When a surface Hf atom (bonded to 6 O, and to O of the adsorbate; 1.5 Å below the adsorbate-free surface's top heavy atom) beside the adsorbed product of the step O-AlMe(OiPr)* + H2O → O-Al(OH)(OiPr)* + CH4 (earlier: AlMe2(OiPr) monomer binds at O-H and loses Me as CH4) on monoclinic HfO2(-111) hydroxylated to 2.3 bridged and 2.3 terminal OH groups/nm² (0.76 nm⁻² coverage) is calculated with PBEsol ΔSCF on r2SCAN+rVV10 geometries (remark: its lab check passed, but had no case like this; the product may have lower forms; less sure for a transition metal in a compound), the hafnium 4f7/2 core-electron binding energy shift (ΔCEBE) from the same level in the substrate is 0.22 eV.